* R-3m Bi(0001) on Pm-3m TlBr(110): r2SCAN+rVV10 (remark: this method failed a lab check: work of separation) ideal work of separation (W_sep) 0.335 J/m^2
* Na2O(111) (Fm-3m)/MoSe2(0001) (P6_3/mmc) interface: r2SCAN+rVV10 ideal work of separation (W_sep) 0.343 J/m^2, smallest cross-interface atomic separation 2.94 Å, interface dipole Δ -1.29 eV
* MgO2H2(0001) (P-3m1)/ZnO(0001)A (P6_3mc) interface, coincidence cell 2: r2SCAN+rVV10 ideal work of separation (W_sep) 0.799 J/m^2, smallest cross-interface atomic separation 1.88 Å, interface dipole Δ -2.03 eV
* Im-3m K(110) on Fm-3m Cs2GeF6(110): r2SCAN+rVV10 (remark: this method failed a lab check: work of separation) ideal work of separation (W_sep) 0.228 J/m^2
* W(100) (Im-3m)/GeS(100) (Pnma) interface: r2SCAN+rVV10 (remark: this method failed a lab check: work of separation) ideal work of separation (W_sep) 2.95 J/m^2
* PdTe2(0001) (P-3m1)/Ru(0001) (P6_3/mmc) interface: r2SCAN+rVV10 ideal work of separation (W_sep) 2.44 J/m^2, smallest cross-interface atomic separation 2.56 Å, Φ(PdTe2) − Φ(Ru) -0.267 eV
* Fm-3m Pt(100) on Cmcm SnSe(010): r2SCAN+rVV10 (remark: this method failed a lab check: work of separation) ideal work of separation (W_sep) 2.03 J/m^2
* AlTaO4(001) (Pbcn)/BaGeO3(001) (P2_12_12_1) interface: r2SCAN+rVV10 ideal work of separation (W_sep) 1.30 J/m^2, smallest cross-interface atomic separation 2.14 Å, interface dipole Δ 3.13 eV
* WN(10-10) (P-6m2)/NbO2(100) (I4_1/a) interface: r2SCAN+rVV10 (remark: this method failed a lab check: work of separation) ideal work of separation (W_sep) 1.29 J/m^2
* bilayer PtSeS: r2SCAN+rVV10 (remark: this method failed a lab check: work of separation) work of adhesion (W_ad) 0.340 J/m^2
* TeO2(110) (P4_12_12)/GeSe(100) (Pnma) interface, coincidence cell 2: r2SCAN+rVV10 ideal work of separation (W_sep) 0.230 J/m^2, smallest cross-interface atomic separation 2.65 Å, interface dipole Δ -0.211 eV
* V2AlC(0001) (P6_3/mmc)/CuAl2(110) (I4/mcm) interface: r2SCAN+rVV10 ideal work of separation (W_sep) 4.71 J/m^2, smallest cross-interface atomic separation 2.62 Å, Φ(V2AlC) − Φ(CuAl2) 0.523 eV